Within MACE-MPA-0 (machine-learned potential), ScAlN$_2$ (P3m1) is found to have a formation energy from the elements of -1.49 eV per atom.

Within LAK, ReSTe (P-6m2) (remark: doubtful: it includes the strain energy of another functional's geometry) is found to have a formation energy from the elements of 0.04 eV per atom.

A 2D form of PtTe$_2$ was studied in revPBE, where its VBM depth below vacuum equals 4.61 eV.

Within GFN1-xTB (tight binding), Si5CGe4 (I-4m2) (+2% biaxial strain in the (001) plane, other dimensions held) is found to have a calculated lowest direct bandgap of 0.317 eV.

FeNiP$_2$Br$_2$ (Pm) (at 6 GPa) was studied in GGA-PBEsol, where its density of states within about 0.2 eV of the Fermi energy equals 0.535 states/eV per atom.

Within PBE+D3, MgGeSn$_2$N$_4$ (C2) (+3% [001]/[010] shear strain) is found to have an orientationally averaged effective hole mass (harmonic average) of 0.809 m0, an energy difference ΔE with respect to the unstrained lattice of 1.499 meV/atom and a σ$_{shear}$ of 1.053 GPa.

TiIrO$_4$ (Cmmm) (+0.5% uniaxial strain parallel to [001]) was studied in MACE-MPA-0 (machine-learned potential), where its energy difference ΔE with respect to the unstrained lattice equals 0.212 meV/atom and its uniaxial tensile stress (negative in compression) equals 1.188 GPa.

Within GGA-PBEsol, Fe13Mn3 (P4/mmm) is found to have a cell volume per atom of 10.8 A^3/atom.